Simulation summary

LaPd2Te2 (Pnma)
functional: r2SCAN+rVV10
calculated bandgap: 0.00 eV